Simulation summary

With HSE06, we obtain for Co₃RhFe₂Ga₂ [Fmmm] a density of electronic states g(E) within roughly 0.4 eV on either side of the Fermi level of 0.263 states/eV per atom, a spin polarisation of the electronic states near the Fermi level of -18.02 %, a G_H of 94.73 GPa, an E_Hill of 235.8 GPa, a Γ-point frequency of the computational cell's topmost phonon branch of 286.2 cm-1 and a maximum site-projected spin moment of 3.328 Bohr magnetons. Calculations on Zr₄S₂Se₅Te [P3m1] with LDA yield a density of electronic states g(E) within roughly 0.4 eV on either side of the Fermi level of 0.217 states/eV per atom. With TPSS, we obtain for Sr2Ca2Ru4SiGe3 [I4mm] a density of electronic states g(E) within roughly 0.4 eV on either side of the Fermi level of 0.441 states/eV per atom. Calculations on Rh3Pt6ZnCd2 [C2/m] with WC yield a density of electronic states g(E) within roughly 0.4 eV on either side of the Fermi level of 0.819 states/eV per atom. With PBEsol+SOC, we obtain for GdCo2Si2 [I4/mmm] a density of electronic states g(E) within roughly 0.4 eV on either side of the Fermi level of 0.631 states/eV per atom, a maximum site-projected spin moment of 6.780 Bohr magnetons and a largest absolute orbital contribution to an atom's magnetic moment of 0.023 Bohr magnetons. With r2SCAN+SOC, we obtain for La₃Y₃In₂GaGe₃ [C2] a density of electronic states g(E) within roughly 0.4 eV on either side of the Fermi level of 0.680 states/eV per atom and an excess enthalpy over a mechanical mixture of Amm2 LaYGaGe and Amm2 LaYInGe of 4.555 meV per atom. Calculations on Ni₃Sn₂Pb [R32] with HSE12 yield a density of electronic states g(E) within roughly 0.4 eV on either side of the Fermi level of 0.360 states/eV per atom. Calculations on HfMoGe [Pnma] (+0.5% uniaxial strain along [010]) with PBEsol yield a density of electronic states g(E) within roughly 0.4 eV on either side of the Fermi level of 0.460 states/eV per atom, an E_strain of 0.181 meV per atom and a uniaxial stress (+ tensile, − compressive) of 0.716 GPa. Calculations on TiTa₃Si₂ [Fmm2] with r2SCAN yield a density of electronic states g(E) within roughly 0.4 eV on either side of the Fermi level of 0.569 states/eV per atom and a Γ-point frequency of the computational cell's topmost phonon branch of 447.4 cm-1. With PBEsol, we obtain for MgZn₇Si₄ [P-43m] (remark: doubtful) a density of electronic states g(E) within roughly 0.4 eV on either side of the Fermi level of 0.238 states/eV per atom. With AM05, we obtain for Nb₃Ag₂ [Fmmm] a density of electronic states g(E) within roughly 0.4 eV on either side of the Fermi level of 0.653 states/eV per atom. Calculations on V₄Mn₂Ir₅Ru [I4/mmm] with MGGAC yield a density of electronic states g(E) within roughly 0.4 eV on either side of the Fermi level of 0.833 states/eV per atom, a spin polarisation of the electronic states near the Fermi level of 50.40 % and a maximum site-projected spin moment of 3.882 Bohr magnetons. Calculations on Al2Ga2N2PAs [Fmm2] with WC yield a density of electronic states g(E) within roughly 0.4 eV on either side of the Fermi level of 0.145 states/eV per atom and an excess enthalpy over a mechanical mixture of I-42m Ga₄N₂PAs and I-42m Al₄N₂PAs of -5.929 meV per atom. Calculations on Ba₂Zn [C2/m] with optB88-vdW yield a density of electronic states g(E) within roughly 0.4 eV on either side of the Fermi level of 1.035 states/eV per atom. With LDA, we obtain for Ta₄NbBi [Amm2] a density of electronic states g(E) within roughly 0.4 eV on either side of the Fermi level of 0.758 states/eV per atom. With r2SCAN+SOC, we obtain for MoAl₅ [R-3c] a density of electronic states g(E) within roughly 0.4 eV on either side of the Fermi level of 0.258 states/eV per atom.